wurtzite GaN [P63mc], Ge on Ga's site next to a vacancy of N, charge +1, spin 1/2, about C3v symmetry, nucleus: Ga with 4 N at 1.94 to 1.97 Å, 3.23 Å from the atom with the most spin, mean of 3 alike by hybrid DFT (HSE06) -> quadrupole coupling eQVzz/h of ⁶⁹Ga 11.5 MHz, field-gradient asymmetry η 0.05, net spin on the atom (in its Voronoi cell) 0.008 electrons, net s spin on the atom (in its PAW sphere) 0.002 electrons, net p spin on the atom (in its PAW sphere) 0.005 electrons, net d spin on the atom (in its PAW sphere) 0.002 electrons
monoclinic gallium sesquioxide, complex of an aluminum substitutional on gallium and a beryllium substitutional on gallium, charge +1, spin 1, on the Ga site with 4 O at a mean 1.84 Å and the Ga site with 6 O at a mean 2.00 Å, about C1 symmetry, nucleus: Ga with 6 O at 1.92 to 2.16 Å, 2.16 Å from the atom with the most spin by PBEsol on HSE06 geometries -> quadrupole coupling eQVzz/h of ⁶⁹Ga 22.4 MHz, net spin on the atom (in its Voronoi cell) -0.006 electrons